## Ti3Se4 in C2/m, (010) face, 3.5 Å film
optB88-vdW results
average DOS within approximately ±0.2 eV of the Fermi level: 0.985 states/eV per atom

## Mg3ZnAl3Ge2 in P31m, neutral Zn-on-Al antisite, 27-atom cell
HSE06 hybrid DFT results
average DOS within approximately ±0.4 eV of the Fermi level: 0.226 states/eV per atom

## ordered In0.6Ga0.4Te in C2/m
DFT (PBEsol) results
average DOS within approximately ±0.4 eV of the Fermi level: 0.416 states/eV per atom

## YAP (AlYO3), palladium at the aluminum position (Pd_Al), 1 in 8
r2SCAN meta-GGA results
cell spin magnetic moment: 1 μB
largest on-site spin moment: 0.606 μB

## 12H-CdI2 in P-3m1
PET-MAD-S 1.6+D3(BJ) (machine-learned potential) results
formation energy from the elements: -1.0 eV per atom
observed: CdI2 (CdI2 type, P-3m1): formation enthalpy = -48 kcal/mol (298 K)

## InGa2TeSSe in Cm
PET-OMat-S+D3(BJ) (machine-learned potential) results
G_VRH: 14.56 GPa
Hill Young's modulus E_H: 36.61 GPa
maximum phonon frequency at Γ (simulation cell): 311.9 1/cm
energy of mixing ΔE_mix (reference states: InGa2Te2Se and InGa2S2Se, both in space group Cm): 7.572 meV per atom
Hill-averaged Poisson ratio: 0.257

## InAg2Au3 in P2/m
PET-OMAD-S (machine-learned potential) results
remark: doubtful
G_VRH: 18.83 GPa
Hill Young's modulus E_H: 53.66 GPa
Hill-averaged Poisson ratio: 0.425
longitudinal sound velocity v_l (polycrystalline): 3.150 km/s
aggregate shear-wave velocity V_S: 1.137 km/s
Debye temperature derived from elastic moduli: 148.1 K

## MgCs2Cl4 in I4/mmm, (100) face, 10.1 Å film
HSE06 hybrid DFT results
ionization potential (IP): 6.5 eV